Computed values

Formula  Symmetry  Theory  B0 [GPa]
KTi₆O₁₂  C2/m  r²SCAN  156